According to HSE06+D3(BJ), a Se vacancy with added H near the interface of amorphous HfO2 on monolayer WSe2 (1.6 Å into the monolayer WSe2 from interface 1) (remark: one site in one model; its depth differs with its charge) has a minimum bond length at the H atom (H–Hf bond), charge state -3 of 1.859 angstrom and an intrinsic atomic orbital (IAO) partial charge of H in charge state -3 of -0.36 e.